orthorhombic ordered RhCd0.5Hg1.5 (space group #65), -3% uniaxial strain along [010]
functional: r²SCAN
maximum distance from Cd to its first-shell neighbors: 2.975 Å
avg. transverse strain ε_T: 1.195 %

orthorhombic CdZn3Se3Te (space group #25), +1.2% uniaxial strain along [010]
functional: HSE06
maximum distance from Cd to its first-shell neighbors: 2.652 Å
avg. transverse strain ε_T: -0.359 %

triclinic Cd4Hg2S4TeSe (space group #1)
functional: r²SCAN
maximum distance from Cd to its first-shell neighbors: 2.813 Å

wurtzite-stannite Cu2CdSiS4, at 10 GPa
functional: r²SCAN
maximum distance from Cd to its first-shell neighbors: 2.477 Å
relative volume variation: -9.393 %

orthorhombic MgCd2S2Se (space group #44), at 3 GPa
functional: HSE06
maximum distance from Cd to its first-shell neighbors: 2.599 Å
relative volume variation: -4.735 %

Sr2PbO4-type Cd2SnO4, +2.4% biaxial strain in the (100) plane
functional: HSE06
maximum distance from Cd to its first-shell neighbors: 2.562 Å
out-of-plane strain normal to (100): -1.865 %

monoclinic CuCd2InSe4 (space group #8), -1% biaxial strain in the (010) plane
functional: r²SCAN
maximum distance from Cd to its first-shell neighbors: 2.675 Å
out-of-plane strain normal to (010): 1.010 %

monoclinic BeCdSe2 (space group #8), at 1.5 GPa
functional: r²SCAN
maximum distance from Cd to its first-shell neighbors: 2.625 Å
relative volume variation: -2.271 %